Computed values

La-Mg-Bi compound LaMg₃Bi₃ [R3̄], Ni_Mg by HSE06 => transition level ε(0/−) measured from the VBM 0.10 eV, transition level ε(0/−) measured down from the CBM 0.95 eV
amorphous ZrO2, Co on Zr's site, mean over sites by r2SCAN (remark: the same calculation in HSE06 failed its lab check; a learned potential made the glass) => transition level ε(−/2−) measured from the VBM 1.88 eV, transition level ε(2−/3−) measured from the VBM 3.83 eV
iridium arsenide IrAs₃ [Im3̄], Te_As by HSE06 => transition level ε(+/−) measured from the VBM 0.32 eV, transition level ε(+/−) measured down from the CBM 0.43 eV
a-Mg₁₄.₂₉Al₂₈.₅₇O₅₇.₁₄, Agᵢ, average over sites by HSE06 (remark: this method failed its lab check; a learned potential made the glass; the carrier often lies away from the defect) => transition level ε(3+/2+) measured from the VBM 0.50 eV, transition level ε(3+/2+) measured down from the CBM 4.67 eV, transition level ε(3+/+) measured from the VBM 0.40 eV, transition level ε(3+/+) measured down from the CBM 4.78 eV